Computed values

the reaction Rh(cod)(Cp)* → Rh(cyclo[CCHCHCHCH])(cod)* + H* on Rh(100), cod: 1,5-cyclooctadiene by RPBE//rev-vdW-DF2 → transition-state energy relative to the adsorbed reactant 0.87 eV, transition-state energy relative to the gas-phase reactant 0.59 eV
reaction Ir(EtCp)(chd)* → Ir(chd)* + (EtCp)* on Ir(111) precovered with 7.4 O per nm², 1.61 nm² cell, chd: 1,3-cyclohexadiene by r²SCAN+rVV10//rev-vdW-DF2 (remark: the same calculation in rev-vdW-DF2 missed its lab check on clean surfaces' barriers; includes a transfer of charge that depends on the cell, and is probably overstated; an adsorbed state may be short-lived; only an estimate, as no saddle converged) → transition-state energy relative to the adsorbed reactant 0.52 eV